GaAl2Sb3 in P3m1 by PET-OMat-S (machine-learned potential) -> bulk modulus 48 GPa